{"formula": "Pd5In3", "sg": "Pbam", "case": "r2SCAN structure, axes c < a < b", "xc": "r2SCAN + Boltzmann transport with a constant relaxation time", "remark": "this method missed its lab check on Hall coefficients for a constant mean free path; the mean Hall coefficient's sign depends on the scattering that is assumed", "ordinary weak-field Hall coefficient at 295 K (negative if electron-like) (field along a) [×10⁻¹⁰ m³/C]": 0.143, "ordinary weak-field Hall coefficient at 295 K (negative if electron-like) (field along b) [×10⁻¹⁰ m³/C]": -0.612, "ordinary weak-field Hall coefficient at 295 K (negative if electron-like) (field along c) [×10⁻¹⁰ m³/C]": 0.832, "ordinary weak-field Hall coefficient at 295 K (negative if electron-like) (averaged over directions) [×10⁻¹⁰ m³/C]": 0.121}
{"formula": "Li2In", "sg": "Cmcm", "case": "r2SCAN structure, axes c < a < b", "xc": "HSE06 + Boltzmann transport with a constant relaxation time", "remark": "the same calculation in r2SCAN missed its lab check on Hall coefficients for a constant mean free path", "ordinary weak-field Hall coefficient at 295 K (negative if electron-like) (field along a) [×10⁻¹⁰ m³/C]": 1.47, "ordinary weak-field Hall coefficient at 295 K (negative if electron-like) (field along b) [×10⁻¹⁰ m³/C]": 0.538, "ordinary weak-field Hall coefficient at 295 K (negative if electron-like) (field along c) [×10⁻¹⁰ m³/C]": 1.91, "ordinary weak-field Hall coefficient at 295 K (negative if electron-like) (averaged over directions) [×10⁻¹⁰ m³/C]": 1.31}
{"formula": "YMgGa", "sg": "P-62m, No. 189", "case": "r2SCAN structure", "xc": "HSE06 + Boltzmann transport with a constant relaxation time", "remark": "the same calculation in r2SCAN missed its lab check on Hall coefficients for a constant mean free path; the mean Hall coefficient's sign depends on the scattering that is assumed; so anisotropic that a polycrystal's value can lie far from the mean", "ordinary weak-field Hall coefficient at 295 K (negative if electron-like) (field along a) [×10⁻¹⁰ m³/C]": -38.4, "ordinary weak-field Hall coefficient at 295 K (negative if electron-like) (field along c) [×10⁻¹⁰ m³/C]": 216, "ordinary weak-field Hall coefficient at 295 K (negative if electron-like) (averaged over directions) [×10⁻¹⁰ m³/C]": 46.5}
{"formula": "LiSr2Ge3", "sg": "Pnnm, No. 58", "case": "r2SCAN structure, axes c < a < b", "xc": "r2SCAN + SOC + Boltzmann transport with a constant relaxation time", "remark": "the same calculation in r2SCAN missed its lab check on Hall coefficients for a constant mean free path; so anisotropic that a polycrystal's value can lie far from the mean; numerically unsure, as it hardly conducts in one direction", "ordinary weak-field Hall coefficient at 295 K (negative if electron-like) (field along a) [×10⁻¹⁰ m³/C]": 8.78, "ordinary weak-field Hall coefficient at 295 K (negative if electron-like) (field along b) [×10⁻¹⁰ m³/C]": 15.7, "ordinary weak-field Hall coefficient at 295 K (negative if electron-like) (field along c) [×10⁻¹⁰ m³/C]": 28.2, "ordinary weak-field Hall coefficient at 295 K (negative if electron-like) (averaged over directions) [×10⁻¹⁰ m³/C]": 17.6}
{"formula": "YCuIn", "sg": "P-62m", "case": "r2SCAN structure", "xc": "HSE06 + Boltzmann transport with a constant mean free path", "remark": "the same calculation in r2SCAN missed its lab check; so anisotropic that a polycrystal's value can lie far from the mean", "ordinary weak-field Hall coefficient at 295 K (negative if electron-like) (field along a) [×10⁻¹⁰ m³/C]": 2.07, "ordinary weak-field Hall coefficient at 295 K (negative if electron-like) (field along c) [×10⁻¹⁰ m³/C]": 15.2, "ordinary weak-field Hall coefficient at 295 K (negative if electron-like) (averaged over directions) [×10⁻¹⁰ m³/C]": 6.44}
{"formula": "LiYGa4", "sg": "P-6m2", "case": "r2SCAN structure", "xc": "HSE06 + Boltzmann transport with a constant relaxation time", "remark": "the same calculation in r2SCAN missed its lab check on Hall coefficients for a constant mean free path; the mean Hall coefficient's sign depends on the scattering that is assumed", "ordinary weak-field Hall coefficient at 295 K (negative if electron-like) (field along a) [×10⁻¹⁰ m³/C]": 9.50, "ordinary weak-field Hall coefficient at 295 K (negative if electron-like) (field along c) [×10⁻¹⁰ m³/C]": 81.1, "ordinary weak-field Hall coefficient at 295 K (negative if electron-like) (averaged over directions) [×10⁻¹⁰ m³/C]": 33.4}